Calculated properties

When the reaction CHNH* → CNH* + H* on Ru(0001) is calculated with rev-vdW-DF2 (remark: this method missed its lab check), the activation barrier from the adsorbed reactant is 0.76 eV.
When C2H2(a) → CHC(a) + H(a) on the Ni(111) facet is calculated with RPBE//rev-vdW-DF2, the activation barrier from the adsorbed reactant is 1.24 eV and the energy of the transition state relative to the gas-phase reactant is -0.75 eV.
We ran optB88-vdW//rev-vdW-DF2 on the reaction cyclo[C(C)CCHCHCH]* → CCHCHCHCC* on Rh(211) (remark: the same calculation in rev-vdW-DF2 missed its lab check) and found that its activation barrier from the adsorbed reactant is 0.74 eV.
We ran r2SCAN+rVV10//rev-vdW-DF2 on the reaction Mo((CH3)3CN)2(N(CH3)2)2* → Mo(CH3C(CH2)(CH3)N)((CH3)3CN)(N(CH3)2)2* + H* on Mo(110) precovered with 1.7 N(CH3)2 per nm² (periodic surface cell of 1.75 square nanometres) (remark: the same calculation in rev-vdW-DF2 missed its lab check on clean surfaces' barriers) and found that its activation barrier from the adsorbed reactant is 0.56 eV, its energy of the transition state relative to the gas-phase reactant is -4.08 eV and its energy of the transition state less that on the clean surface, both relative to the gas is 0.39 eV.